Crystal & System & Method & Remark & Result \\
\hline
an O vacancy near the interface of amorphous SiO2 on amorphous InGaZnO4 (model 2) & 1.8 Å into the amorphous SiO2 from interface 1, total charge +1, reaction: among the atoms of Si-H-Si, a step that breaks In-O, In-O, Zn-O, O-Si and Si-H and forms In-O, In-O, Si-Si and O-H & DFT (r2SCAN) & one path at one site in one model; a more direct path may be much lower; more than one step, with one saddle converged; not checked against measurements & forward barrier 3.50 eV \\
regular carbon-carbon bond close to the polar-face 4H-SiC/SiO$_2$ interface in model 4 & 1.1 Å into the 4H-SiC from interface 1, the Si face, (0001), of 4H-SiC against SiO2, total charge 0, reaction: C-C + NH3 → C-NH2 + H-C & DFT (r2SCAN) & one path at one site in one model; not checked against measurements & forward barrier 3.14 eV; reverse barrier 1.81 eV; reaction energy (final less initial state) 1.33 eV \\